scandium manganese germanide (ScMn₆Ge₆) (P6/mmm, no. 191)
functional: RPBE
computed bandgap energy: 0.00 eV

tungsten titanium molybdenum telluride (WTiMo₂Te₈) (Pmm2, no. 25)
functional: rVV10
average DOS within approximately ±0.4 eV of the Fermi level: 0.450 states/eV per atom